First-principles data

* amorphous-phase Al₂O₃, θ(F) = 7.2 nm⁻², reaction Al(CO)2* + 3 F* → Al vacancy + AlF3(CO)2(g) at a top Al atom (originally bonded to 2 O and 2 F), 1.11 nm^2 surface supercell: ωB97M-V//r²SCAN+rVV10 (remark: not checked against measurements; a state may be metastable; one patch of a glass that a learned potential made; the surface is metastable, as it has a lower form) E_des of the etch product 1.89 eV
* O dangling bond (backed by one Al) near the interface of amorphous Al₂O₃ on monolayer WSe₂, 1.2 Å into the a-Al₂O₃ from interface 2: HSE06+D3(BJ) (remark: one site in one model; one charge is only metastable; the defect moves or rebonds away from this site; not converged with the cell's size; this method missed its lab check; includes rebonding) ΔQ = (Σ mi ΔR_i²)^½ between charge states +1 and -1 12.4 amu^½ Å
* ZrAl₃ [No. 139], off-center O_Al, Al 4c site, D0_23 structure: LAK + defect scattering theory (remark: not checked against measurements) direction-averaged residual resistivity per atomic percent in the dilute limit 45.3 μΩ cm per at.%
* N at the coincidence interface of Rh(111) with Ti-terminated TiN(111), one solute atom per 1.00 nm², matched at 16:13 surface cells, rotated by 13.9°, TiN strained by -0.4% and -0.4%: RPBE (remark: not checked against measurements; an idealized interface, with no sites tried inside the TiN) impurity segregation energy at the preferred site with respect to an interstitial position in bulk Rh (negative = exothermic) -1.86 eV
* one H₂O molecule on free-standing nanoporous graphene (one C6 ring removed, 6 pore-edge C atoms replaced by N): HSE06-D3(BJ) on r²SCAN+rVV10 geometries (remark: r2SCAN+rVV10 missed its lab check on the few such cases measured; partly strain, at r2SCAN+rVV10's lattice constant) Ea for membrane permeation (from the physisorbed state) 0.48 eV
* wurtzite-type AlN with yttrium substituted on 8.33% of the cation sites, (0001) film, in-plane biaxial strain -1%, a single quasi-random Al₄₄Y₄N₄₈ configuration: PBEsol (remark: not checked against measurements) lattice parameter a 3.142 angstrom, unit-cell edge c 5.062 angstrom
* Si(100)-2×1 fully covered by Cl-Si-Si-Cl dimers, one impact of a neutral 15 eV Ar atom, incident along the normal, aimed at a point 0.1 Å from the highest Si atom, on a line that passes 0.75 Å from Cl 1.9 Å above the top and 0.10 Å from Si at the top, slab at 0 K: r²SCAN molecular dynamics (remark: not checked against measurements; one trajectory, not a mean) number of the slab's bonds left broken (between the atoms that remain, after relaxing) 4, number of new bonds in the slab (between the atoms that remain, after relaxing) 3
* CH2 adsorbed on N-terminated ε-TaN(10-11): rev-vdW-DF2 Bader charge on the adsorbate (net) -0.91 e, Δφ on adsorption at 1.12 nm² per adsorbate -0.08 eV, maximum harmonic vibrational wavenumber of the adsorbate 3016 cm⁻¹
* Al(CH₃)Br on Al/Sc-terminated Al₃Sc(111): optB88-vdW//rev-vdW-DF2 (remark: the same calculation in rev-vdW-DF2 missed its lab check) formation energy w.r.t. Al(s) + HBr(g) + CH₄(g) + H₂(g) -1.94 eV
* reaction Ir(acac)(CO)2* + O* → Ir(acac)(CO)* + CO2* on Ir(111), acac: acetylacetonate: rev-vdW-DF2 (remark: this method puts whole depositions too far uphill) ΔE_rxn (species adsorbed separately) 0.73 eV
* hydroxylated α-cristobalite SiO₂(101) with 4.9 single silanols per nm², reaction O-Hf(OEt)3* → O-Hf(OH)(OEt)2* + CH2=CH2 (alkene elimination; following O-H* + Hf(OEt)4 → O-Hf(OEt)3* + EtOH; the grafted Hf is bonded to one O and one OH of the surface), periodic surface cell, 1.63 nm²: rev-vdW-DF2//r²SCAN+rVV10 (remark: not checked against measurements) ΔE_rxn (separated products) 0.86 eV, ΔEr at the best site identified, products at infinite separation 0.80 eV, ΔE_rxn (adsorbed products, before desorption) 0.58 eV, E_des (product) 0.29 eV
* interfacial Si in the Ir(111)/SiO₂(0001) coincidence interface (crystalline SiO₂, α-quartz structure, O-terminated), optimal segregation site, A = 0.83 nm² per solute, coincidence lattice of 13:4 surface meshes, azimuthal rotation 13.9°, SiO₂ strained by -0.4% and -0.4%: r2SCAN (remark: an idealized interface, with no sites tried inside the SiO2; the partner has distorted; a lower, rearranged form isn't counted) shortest Si-O distance from the solute 1.62 angstrom, Bader charge on the Si solute atom 2.68 e, Voronoi cell volume of the Si solute 10.4 Å^3